First-principles data

## SnGe4C(010) surface (Cm), 7.6 Å film
DFT-HSE06 results
remark: doubtful: it includes the strain energy of another functional's geometry
surface energy: 0.79 J/m2

## ScCo4Sn2Ge4(001) surface (I-42m), 4.1 Å film
DFT-PBEsol results
surface energy: 1.65 J/m2

## FeSO4 (Pmn21), (100) surface, 5.9 Å film
SevenNet-l3i5 (machine-learned potential) results
remark: not the ground state
surface energy: 0.28 J/m2

## ZrAu2(110) surface (I4/mmm), 10.0 Å film
PET-MAD-S 1.6 (machine-learned potential) results
surface energy: 1.34 J/m2

## MgTi5(11-20) surface (P-6m2), 8.8 Å film
DFT-r2SCAN results
surface energy: 1.76 J/m2

## Au4Ag3(010) surface (Immm), 10.2 Å film
DFT (LDA) results
remark: doubtful: it includes the strain energy of another functional's geometry
surface energy: 1.54 J/m2

## ScPd2In2 (P-3m1), (0001) surface, 10.9 Å film
DFT-PBEsol results
surface energy: 1.08 J/m2

## TiMo2Ga2 (P4/mbm), (100) surface, 13.3 Å film
DFT-HSE06 results
remark: doubtful: it includes the strain energy of another functional's geometry
surface energy: 2.92 J/m2

## MgFe4Rh5(110) surface (P4/mmm), 4.2 Å film
DFT-r2SCAN results
surface energy: 2.04 J/m2

## VW2Ge3Si3(110) surface (I4mm), 6.8 Å film
DFT-r2SCAN results
surface energy: 2.06 J/m2

## Pd2Ni3GeSi3(010) surface (Amm2), 21.5 Å film
PET-OMat-S (machine-learned potential) results
surface energy: 1.41 J/m2

## PtNiZn3(001) surface (C2/c), 6.4 Å film
vdW-DF-cx results
remark: doubtful: it includes the strain energy of another functional's geometry
surface energy: 1.93 J/m2

## MgZr3Co2 (P4/mmm), (101) surface, 5.9 Å film
DFT-r2SCAN results
remark: doubtful: it includes the strain energy of another functional's geometry
surface energy: 2.00 J/m2

## Ag8Cu (R-3), (0001) surface, 13.8 Å film
DFT-r2SCAN results
surface energy: 0.92 J/m2

## MgFe6Ge4(10-11) surface (R-3m), 4.2 Å film
MACE-MPA-0 (machine-learned potential) results
surface energy: 1.27 J/m2

## BaZrPd2Sb2 (P-3m1), (11-20) surface, 4.6 Å film
DFT-HSE06 results
remark: doubtful: it includes the strain energy of another functional's geometry
surface energy: 0.85 J/m2

## Ti2RuNi2Al5 (P4/mmm), (101) surface, 11.4 Å film
DFT-HSE06 results
remark: doubtful: it includes the strain energy of another functional's geometry
surface energy: 2.39 J/m2

## URuGa (P-62m), (10-10) surface, 11.6 Å film
DFT-r2SCAN results
remark: doubtful
surface energy: 1.61 J/m2

## CsKSiH6(110) surface (F-43m), 5.7 Å film
DFT-HSE06 results
surface energy: 0.13 J/m2

## Co4PtNi(110) surface (Pmm2), 6.2 Å film
DFT-HSE06 results
remark: doubtful: it includes the strain energy of another functional's geometry
surface energy: 1.58 J/m2

## CaAs2(010) surface (P2_1/m), 7.5 Å film
DFT-PBEsol results
surface energy: 0.73 J/m2

## BaCuBiAs(100) surface (P4/nmm), 10.9 Å film
SevenNet-0 (machine-learned potential) results
surface energy: 0.33 J/m2

## Zr2TaGe2(101) surface (P4/mbm), 9.9 Å film
r2SCAN+SOC results
remark: doubtful: it includes the strain energy of another functional's geometry
surface energy: 2.30 J/m2

## V8AlGe2(001) surface (C2/m), 5.6 Å film
r2SCAN+D3(BJ)-ATM results
remark: doubtful: it includes the strain energy of another functional's geometry
surface energy: 2.87 J/m2

## MgPd2 (Pnma), (100) surface, 10.9 Å film
DFT-HSE06 results
remark: doubtful: it includes the strain energy of another functional's geometry
surface energy: 1.40 J/m2

## La2ZnIn(110) surface (P4/mmm), 13.3 Å film
HSE12 results
remark: doubtful: it includes the strain energy of another functional's geometry
surface energy: 0.89 J/m2

## LaSc2In3(101) surface (P4/mmm), 10.3 Å film
DFT-PBEsol results
surface energy: 1.20 J/m2

## FeAs4(110) surface (C2/m), 10.5 Å film
DFT-PBEsol results
surface energy: 1.43 J/m2

## Ta2Ru5As (Pbam), (100) surface, 5.4 Å film
PET-MAD-S 1.6 (machine-learned potential) results
surface energy: 2.70 J/m2

## CaRuCuSi2(100) surface (I-4m2), 11.9 Å film
r2SCAN+SOC results
surface energy: 1.54 J/m2

## Cu8P (I4/mmm), (100) surface, 11.3 Å film
DFT-r2SCAN results
surface energy: 1.56 J/m2

## La3Bi2S(11-20) surface (P-3m1), 6.7 Å film
MACE-MPA-0 (machine-learned potential) results
surface energy: 0.75 J/m2